Calculated properties

In experiments on PtSe2 (1T, P-3m1), the band gap is 0.62 eV (film, bilayer, scanning tunneling spectroscopy).
Task: estimate the HSE06+D3(BJ) result for PtSe2 (R-3m).
Answer: calculated E$_g$ 0.30 eV